abstraction reaction Sn(CH$_{3}$)$_{4}$ + O → Sn(CH$_{2}$)(CH$_{3}$)$_{3}$ + OH in the gas phase
functional: transition-state theory with Eckart tunneling on ωB97M-V//ωB97X-D3(BJ)
log₁₀ of the rate coefficient in cm³ molecule⁻¹ s⁻¹ at 100 °C in the high-pressure limit: -13.4
log₁₀ of the rate coefficient in cm³ molecule⁻¹ s⁻¹ at 200 °C in the high-pressure limit: -13.0
log₁₀ of the rate coefficient in cm³ molecule⁻¹ s⁻¹ at 300 °C in the high-pressure limit: -12.6
log₁₀ of the rate coefficient in cm³ molecule⁻¹ s⁻¹ at 400 °C in the high-pressure limit: -12.4

SiO$_{2}$(101) (α-cristobalite, 4.9 single silanols/nm²), band of the O-C stretch of CH3 bonded to O (the 3rd highest in wavenumber of 3 such; one mode per cell) at the reacting site after the step O-H* + Hf(OMe)4 → O-Hf(OMe)3* + MeOH, 1.6 nm² cell
functional: DFT-PBEsol
remark: not checked against measurements; the product may have lower forms; rough, from few k-points
in-plane IR intensity per cell (x + y): 220 km/mol

β-Si$_{3}$N$_{4}$ (0001) with surface densities of 6.0 nm⁻² for NH$_{2}$ and 6.0 nm⁻² for NH, C atom (in a molecule with no bond to the surface; bonded to O and 3 C; C-O 1.42 Å, C-C 1.53 Å) of intact adsorbed Hf(OtBu)4, coverage 0.67 per nm²
functional: r²SCAN ΔSCF on r²SCAN+rVV10 geometries
remark: not checked against measurements
core-level C 1s binding-energy shift (relative to C bonded to O and 3 C in gaseous Hf(OtBu)4): -0.08 eV
initial-state part of the C 1s shift (relative to C bonded to O and 3 C in gaseous Hf(OtBu)4): 0.46 eV
final-state (screening) part of the C 1s shift (relative to C bonded to O and 3 C in gaseous Hf(OtBu)4): -0.54 eV

bare Ir(111), ordered monolayer of the amine C10H6F17N (R-NH2 → RNH2*, R = 1H,1H,2H,2H-perfluorodecyl), 2.24 molecules per nm², 1 per cell
functional: optB88-vdW on rev-vdW-DF2 geometries
remark: this kind of calculation missed its lab check; such changes were mostly too negative; noisy by about 0.05 eV
work function change upon coating: -1.35 eV

Cl-terminated Si$_{0.5}$Ge$_{0.5}$(100)-(2×1) with one Cl per dimer atom, etch step (*Ge)(*Si)(*SiCl)GeCl + H(g) → (*Si)(*SiCl)GeHCl + *Ge• (H• breaking the Ge-Ge back bond), at a site with one Ge that starts bonded to Cl at 2.16, Si at 2.40, Si at 2.47 and Ge at 2.44 Å, whose 2.44 Å bond breaks, 1.22 nm² cell
functional: rev-vdW-DF2//r²SCAN+rVV10
remark: not checked against measurements; one random arrangement of the alloy
reaction energy from separated reactants to product: -1.02 eV

Mo(NH$_{2}$)(HI)I$_{3}$* → Mo(NH$_{2}$)I$_{3}$* + HI* on the Mo/N-terminated β-Mo$_{2}$N(001) surface
functional: r²SCAN+rVV10//rev-vdW-DF2
remark: this method puts whole depositions too far uphill; the program warned about an electronic state; close to its periodic image, so may depend on the cell's size
ΔE of reaction with adsorbates at infinite separation: -0.53 eV

monoclinic HfO$_{2}$, O-site S adjacent to Hf-site Sc, charge -1, on the O site with 3 Hf at 2.04 to 2.14 Å, atom: Hf with 6 O at 2.10 to 2.20 Å and 1 S at 2.37 Å, 2.4 Å from the defect
functional: r²SCAN ΔSCF
remark: such values missed their lab check, which had only other elements; the frozen core may make Hf's shifts 10 to 20% too large
Hf 4f core-level shift relative to the perfect crystal: -0.45 eV
initial-state term of ΔE$_{B}$(Hf 4f) (defective minus perfect crystal): -0.27 eV
final-state relaxation contribution to the Hf 4f BE shift from the perfect-lattice value: -0.18 eV

m-ZrO$_{2}$, Zr-site W, charge 0, spin 1, about C1 symmetry, nucleus: Zr with 7 O at 2.05 to 2.28 Å, 3.44 Å from the atom with the most spin
functional: DD-PBE0 on HSE06 geometries
remark: hardly checked against measurements for such a metal; the isotropic part is numerically unsure by about 3 MHz; the isotropic part lacks core polarization
isotropic component of the ⁹¹Zr hyperfine tensor: -4.72 MHz

oxygen-vacancy–hydrogen complex near the interface of an amorphous HfO$_{2}$ film on amorphous SiO$_{2}$, 5.5 Å into the amorphous HfO2 from interface 1
functional: HISS
remark: one site in one model; the passivant doesn't stay bonded at the defect; the same calculation in HSE06 missed its lab check
(+3/+1) charge transition level above the a-HfO$_{2}$ VBM: 3.45 eV

O on C's site near the interface of SiO2 on the polar faces of 4H-SiC, 6.2 Å into the 4H-SiC from interface 2, the C face, (000-1), of 4H-SiC against SiO2, at a site bonded to 4 Si
functional: DFT-HSE06
remark: one site in one model; this method missed its lab check
spacing of the (q/q−1) and (q+1/q) charge transition levels, U_eff = ε(q/q−1) − ε(q+1/q), at q = +1: 0.30 eV

α-GaN, Ga-site Ca adjacent to Ga-site Sn, charge +1, spin 1/2, about C1 symmetry, nucleus: Ga with 4 N at 1.93 to 1.95 Å, 4.65 Å from the atom with the most spin
functional: r²SCAN on HSE06 geometries
Voronoi spin population of the atom: 0.003 electrons

cubic Y2O3 in Ia-3, interstitial H next to interstitial O, charge +1, C1 symmetry, local vibrational mode: the 3rd highest of 4, mainly a stretch of O-O
functional: DFT-r2SCAN
remark: the structure may be metastable in r2SCAN
squared amplitude of the normalized mass-weighted eigenvector on one O atom at a distance of 1.48 Å from the defect O: 0.56
kinetic energy distribution (KED) fraction for the O atom in the defect: 0.42
angle of the mode eigenvector to a ⟨110⟩ axis at the defect's oxygen atom: 7 °

amorphous indium gallium oxide with an atomic In:Ga ratio of 1:2, O atom (neighbours Ga at 1.79 Å (which has 4 O), In at 2.02 Å (5 O), In at 2.12 Å (6 O)), defect-free, quenched sample 3, 1 eV broadening, energy scale calibrated to ZnO's measured peak
functional: LAK with a full core hole on r²SCAN geometries
remark: not checked against measurements; a learned potential made the glass
peak absorption cross section at the oxygen K edge (1st peak out of 3): 0.95 Mb
O K-edge XANES peak height (absolute cross section, 2nd of 3 peaks): 0.68 Mb
σ$_{abs}$ at the 3rd of 3 O K-edge peaks: 0.88 Mb

a (100) superlattice of anatase TiO2 and SiO2, 3 and 1 cation planes in turn, stress-free, space group Pmma
functional: r²SCAN+rVV10
remark: not checked against measurements
average bond length at the Ti sites: 1.931 Å
shortest Ti–X bond (X = any bonded atom): 1.886 Å
Ti-site ECoN: 5.9
maximum deviation of titanium from its ideal crystallographic position: 0.07 Å
average bond length at the Si sites: 1.810 Å
shortest Si–X bond (X = any bonded atom): 1.753 Å

Sb_2/θ-TaN(0001)-Ta (clean surface, Ta-terminated), unreacted with the surface
functional: DFT-PBEsol
remark: the same calculation in r2SCAN+rVV10 missed its lab check
energy of the non-flat (heaped or upright) geometry referenced to the flat-lying geometry: 3.84 eV

the gas-phase protolysis W(OH)Cl4 + H2O → W(OH)2Cl3 + HCl
functional: ωB97X-D3(BJ)
r_W–O (new bond in product 1): 1.85 Å
Mayer bond order between the newly bonded W and O atoms in the first product: 1.24
Hirshfeld charge q(W) in the first product: 0.66 e
H–Cl internuclear separation for the new bond in the second-listed product: 1.28 Å
Mayer bond order of the new H-Cl bond in the second product: 0.99

Rh(MeCp) adsorbed on Rh(100)
functional: rev-vdW-DF2
remark: a ligand is bound by another atom than usual; an adsorbate's ring lies on the surface, and has nearly left its metal
net Bader charge of the adsorbate: -0.18 e
ΔΦ upon adsorption (1 adsorbate per 1.16 nm²): -1.06 eV
highest harmonic vibrational frequency of the adsorbate: 3091 cm-1

transition state for diffusion of B into the Si-terminated hexagonal MoSi2(10-11) surface, 1.4 B atoms/nm², between its most stable site on the surface and that up to 2.15 Å deep
functional: rev-vdW-DF2
height of B relative to the top atomic plane of the clean surface: -1.05 Å
minimum B–Si interatomic distance: 1.93 Å
minimum B–Mo interatomic distance: 2.17 Å
B Bader charge: -1.09 e

cyclo[C(CH$_{2}$CH$_{3}$)(SiI$_{3}$)CHCHCHCH]* → cyclo[C(CH$_{2}$CH$_{3}$)(SiI$_{2}$)CHCHCHCH]* + I* step on NiSi(010) (mixed Ni/Si termination, axes b < a < c)
functional: harmonic transition-state theory on rev-vdW-DF2
remark: this method missed its lab check on barriers; the surface itself rearranges; further bonds break past the saddle
log10(k$_{1}$/s⁻¹), forward step, T = 200 °C: 8.4
log10(k$_{1}$/s⁻¹), forward step, T = 300 °C: 9.4
log10(k$_{1}$/s⁻¹), forward step, T = 400 °C: 10.0
log10 of the site-normalized backward rate constant in s⁻¹ at unit coverages, 300 °C: -8.7
log10 of the reaction probability per gas-surface collision at 300 °C: 0.0

F on O's site in amorphous In-Ga-Zn oxide (In:Ga:Zn = 2:1:2), Fermi level at the conduction band minimum, against ½F2 and ½O2
functional: HISS
remark: a learned potential made the glass; not checked against measurements; some sites trap no further electrons
standard deviation of the defect formation energy across sites (q = +1): 0.44 eV

the reaction Ni(CH2CHCH2)(Cp)* → Ni(CH2CHCH)(Cp)* + H* on Si-terminated NiSi2(111) precovered with 5.2 H per nm², 1.15 nm² cell
functional: rev-vdW-DF2
remark: this method missed its lab check on clean surfaces' barriers
E$_{TS}$ − E$_{IS}$, with the adsorbed reactant as initial state: 1.22 eV
transition-state energy referenced to the vapour-phase reactant: -0.33 eV

vapor-phase oxidative addition (OA) step CoCl$_{2}$ + N$_{2}$H$_{4}$ → Co(NH$_{2}$)$_{2}$Cl$_{2}$
functional: ωB97X-D3(BJ)
remark: a ground state's spin is unsure
reaction entropy change ΔS at 298 K and a pressure of 1 bar: -118.8 J/(mol K)
ΔZPE_rxn: -14.1 kJ/mol

Al$_{2}$O$_{3}$-covered 4H-SiC(0001), O vacancy (charge 0; 1.8 Å into the amorphous Al2O3 from the interface at the C face (000-1) of 4H-SiC; nearest its centre are Al at 1.5 Å, Al at 1.8 Å and Al at 1.9 Å) in a stack
functional: PBEsol on HSE06 geometries
remark: atoms' shifts narrowly missed their lab check; one small model of the interface
defect-induced initial-state O 1s core-level shift for one atom 2.7 Å from the defect center: 0.12 eV
defect-induced initial-state O 1s core-level shift for one atom 2.8 Å from the defect center: -0.07 eV
defect-induced initial-state O 1s binding-energy shift for one atom 2.9 Å from the defect center (lower-valued of 2 site types at that distance): -0.16 eV
defect-induced O 1s core-level binding energy shift (initial-state approximation, single atom at 2.9 Å from the defect centre, higher-valued of 2 groups there): 0.03 eV
defect-induced initial-state C 1s core-level shift for one atom 2.9 Å from the defect center: -0.02 eV
defect-induced initial-state Al 2p core-level shift for one atom 3.0 Å from the defect center: 0.13 eV

interstitial H near the interface of SiO2 on GaN(1-100), 5.3 Å into the GaN from interface 1, bonded to 1 N at charge +1, bonded to 3 Ga at charge -1
functional: HISS
remark: one site in one model; its depth differs with its charge; the same calculation in HSE06 missed its lab check
trap energy E$_{T}$ − E$_{V}$ for the +1/-1 transition, with respect to the GaN valence band: 3.25 eV